Calculated properties

1. MnCoBi3 (Cmmm, #65): optPBE-vdW calculated band gap 0.00 eV
2. C6H12Cl2HgN4O3 (P-1, #2): DD-r2SCANH calculated band gap 6.34 eV
3. Mg2GdPt9 (R-3m, #166), lattice parameters set to Mg2GdNi9 values: DFT-HSE06 calculated band gap 0.00 eV
4. HgZn4SeTe4 (Cm), at 4.5 GPa: B1WC calculated band gap 1.52 eV